Calculated properties

Task: estimate the MACE-MPA-0 (machine-learned potential) result for Hf$_{4}$AlN$_{2}$Te (space group #187).
Answer: frequency of the lowest Γ-point optical mode (negative values denote imaginary frequencies) 52.38 cm⁻¹

Q: What does r2SCAN give for LuO$_{3}$ (space group #63) (-1% biaxial strain in the (001) plane)?
A: The frequency of the lowest Γ-point optical mode (negative values denote imaginary frequencies) is -299.8 cm⁻¹.

Task: estimate the r2SCAN result for ScCu$_{4}$Cd (space group #216) (+1.2% biaxial strain in the (110) plane).
Answer: frequency of the lowest Γ-point optical mode (negative values denote imaginary frequencies) 111.2 cm⁻¹

Q: What does PET-OMAD-S (machine-learned potential) give for In$_{4}$N$_{2}$PAs (space group #6) (+4.5% shear strain between [010] and [001])?
A: The frequency of the lowest Γ-point optical mode (negative values denote imaginary frequencies) is 39.94 cm⁻¹.

Q: What does PET-OMat-S (machine-learned potential) give for Ag$_{2}$Cu$_{3}$Zn (space group #123)?
A: The frequency of the lowest Γ-point optical mode (negative values denote imaginary frequencies) is 77.06 cm⁻¹.

Task: estimate the PBEsol result for B$_{3}$P$_{2}$Sb (space group #115).
Answer: frequency of the lowest Γ-point optical mode (negative values denote imaginary frequencies) 100.6 cm⁻¹

Q: What does MACE-MPA-0 (machine-learned potential) give for Sc3Pt2Al (space group Immm) (-3% biaxial strain in the (001) plane)?
A: The frequency of the lowest Γ-point optical mode (negative values denote imaginary frequencies) is 58.87 cm⁻¹.

Q: What does HISS give for ZrInZn$_{2}$ (space group #119)?
A: The frequency of the lowest Γ-point optical mode (negative values denote imaginary frequencies) is 38.54 cm⁻¹.

Task: estimate the PET-OMAD-S (machine-learned potential) result for half-Heusler TiIrSb.
Answer: frequency of the lowest Γ-point optical mode (negative values denote imaginary frequencies) 181.1 cm⁻¹

Task: estimate the PBEsol result for ordered Sr$_{0.5}$Ca$_{0.5}$PbTe$_{0.5}$S$_{1.5}$ (space group #6) (on the lattice of SrCaSn2TeS3).
Answer: frequency of the lowest Γ-point optical mode (negative values denote imaginary frequencies) 30.78 cm⁻¹, mean clamped-ion dielectric constant 8.456 and directionally averaged long-wavelength refractive index 2.908

Task: estimate the BLYP result for cubic boron phosphide (+1% uniaxial strain along [110]).
Answer: frequency of the lowest Γ-point optical mode (negative values denote imaginary frequencies) 760.5 cm⁻¹, mean clamped-ion dielectric constant 8.824 and directionally averaged long-wavelength refractive index 2.971
In experiments on unstrained BP (F-43m), the electronic permittivity is 7.8 (300 K) and the refractive index is 3.25 (at 589 nm).

Task: estimate the r2SCAN+rVV10 result for ordered Hf$_{0.2}$Ti$_{0.8}$S$_{2}$ (space group #12) (+0.8% biaxial strain in the (001) plane).
Answer: frequency of the lowest Γ-point optical mode (negative values denote imaginary frequencies) 32.48 cm⁻¹

Q: What does r2SCAN+D3(BJ) give for phosphorus trichloride (space group #173)?
A: The frequency of the lowest Γ-point optical mode (negative values denote imaginary frequencies) is 46.17 cm⁻¹.

Task: estimate the SG4 result for Rb3SeO4H (space group P-43m) (on the lattice of Cs3SeO4H).
Answer: frequency of the lowest Γ-point optical mode (negative values denote imaginary frequencies) 38.97 cm⁻¹, mean clamped-ion dielectric constant 2.392, directionally averaged long-wavelength refractive index 1.547 and birefringence Δn (n$_{e}$ − n$_{o}$) 0.000

Q: What does PET-OMat-S (machine-learned potential) give for Sc2YGaN4 (space group C2/m)?
A: The frequency of the lowest Γ-point optical mode (negative values denote imaginary frequencies) is -92.79 cm⁻¹.

Q: What does HSE06 give for HfNi$_{5}$ (space group #65)?
A: The frequency of the lowest Γ-point optical mode (negative values denote imaginary frequencies) is 123.4 cm⁻¹.